We ran harmonic transition-state theory on rev-vdW-DF2 on RuO4* → RuO3* + O* on Ru(0001) precovered with 11.8 H/nm² (slab area 1.02 × 10⁻¹⁴ cm² per cell) (remark: this method missed its lab check on clean surfaces' barriers; it may split as it lands; may be too fast, as any rise to the separated fragments isn't counted) and found that its decadic logarithm of the forward rate coefficient in s⁻¹ at 200 °C is 10.0, its decadic logarithm of the forward rate coefficient in s⁻¹ at 300 °C is 10.4 and its decadic logarithm of the forward rate coefficient in s⁻¹ at 400 °C is 10.7.